compound & symmetry & case & theory & result \\
\hline
K$_2$PbSSe & #2 & substitutional As impurity at the Se site (As$_{Se}$), on 1 of 6 sublattice sites & DFT-LDA & net spin magnetic moment per cell 1 Bohr magnetons; largest on-site spin moment 0.519 Bohr magnetons \\
FeRh$_4$Si$_2$(0001) surface & #166 & thickness t = 13.3 Å & PBEsol+DMFT & largest local d moment surviving at long times in the paramagnet 2.842 Bohr magnetons; max. d-shell μ$_{inst}$ 2.999 Bohr magnetons \\